{"formula": "C16H20CoN14", "sg": "No. 2", "xc": "r2SCAN+rVV10", "300 K effective density of valence-band states N_V [cm⁻³]": 9.6e+20, "energy separation to the next valence band of the same spin [eV]": 0.13, "absolute energy difference between the majority- and minority-spin VBMs [eV]": 0.05}
{"formula": "Au1 Cs2 S4 Ta1", "sg": "No. 70", "xc": "r2SCAN+rVV10", "⟨V_Bader⟩(Cs) [Å^3]": 38.2, "⟨V_Bader⟩(Au) [Å^3]": 25.4, "⟨V_Bader⟩(Ta) [Å^3]": 13.9, "⟨V_Bader⟩(S) [Å^3]": 33.5}
{"formula": "SrIn2CrF8", "sg": "P-1", "xc": "r2SCAN+U", "bulk-to-shear modulus ratio": 1.74, "speed of sound (longitudinal) [km s⁻¹]": 3.87, "shear-wave speed c_s [km s⁻¹]": 2.21, "v_m [km s⁻¹]": 2.45, "Debye temperature T_D [K]": 296, "glass limit of κ_lat [W/m-K]": 0.76}
{"formula": "Ag1 Ba2 Ga1 Zn6", "sg": "No. 12", "xc": "r²SCAN", "EFG tensor eigenvalue V_zz for Ga [×10²¹ V/m²]": 3.29, "η_Q(Ga)": 0.41, "magnitude of e²qQ/h at the Ga site [MHz]": 13.6, "highest zero-field quadrupole resonance frequency of the Ga nuclei [MHz]": 6.99}
{"formula": "Rh1 Ru3 Ti4", "sg": "No. 47", "xc": "r²SCAN", "EFG tensor eigenvalue V_zz for Rh [×10²¹ V/m²]": 1.70, "η_Q(Rh)": 0.53}
{"formula": "Ga2 Ni1 O4", "sg": "No. 160", "xc": "r2SCAN+U", "conduction-band density-of-states effective mass [m₀]": 0.28, "conduction band effective density of states N_c at room temperature [cm⁻³]": 3.7e+18, "energy difference from the first conduction band to the next with the same spin [eV]": 1.29, "hole mass [m₀]": 6.2, "density-of-states mass m_d* for holes [m₀]": 11, "300 K effective density of valence-band states N_V [cm⁻³]": 8.9e+20}
{"formula": "Zr2Pd2Ga3", "sg": "C2/m", "xc": "r²SCAN", "EFG tensor eigenvalue V_zz for Zr [×10²¹ V/m²]": -3.03, "η_Q(Zr)": 0.50, "magnitude of e²qQ/h at the Zr site [MHz]": 12.9, "highest zero-field quadrupole resonance frequency of the Zr nuclei [MHz]": 3.71, "EFG tensor eigenvalue V_zz for Pd [×10²¹ V/m²]": 5.59, "η_Q(Pd)": 0.35}
{"formula": "C1 F1 K3 O3", "sg": "No. 167", "xc": "r²SCAN", "CBM effective mass [m₀]": 0.59}
{"formula": "Zr2Cr3Fe", "sg": "C2/m", "xc": "r²SCAN", "average spin moment m_s per Fe site including the moments it induces [Bohr magnetons]": 1.57}
{"formula": "Ga1 Te5 Y6", "sg": "No. 12", "xc": "r2SCAN+rVV10", "number of 4d electrons per yttrium atom in filled states": 2.1, "mean energy of the filled yttrium 4d states measured from the Fermi level [eV]": -3.10, "number of 4s electrons per gallium atom in filled states": 1.2, "mean energy of the filled gallium 4s states measured from the Fermi level [eV]": -6.40, "number of 4p electrons per gallium atom in filled states": 2.7, "mean energy of the filled gallium 4p states measured from the Fermi level [eV]": -1.53}
{"formula": "Pd4 S1", "sg": "No. 114", "xc": "r²SCAN", "optical absorption per unit volume of a small spherical particle in water between 400 and 700 nm [μm²/μm³]": 16, "optical absorption per unit volume of a small spherical particle in water between 700 and 1350 nm [μm²/μm³]": 6.0}
{"formula": "Fe2 Ge1 Mn2 Si1 V2", "sg": "No. 115", "xc": "r²SCAN", "shear modulus of elasticity [GPa]": 159, "E [GPa]": 399, "ν": 0.25, "ρ [g/cc]": 7.90, "bulk modulus [GPa]": 267, "universal elastic anisotropy (A_U)": 0.00}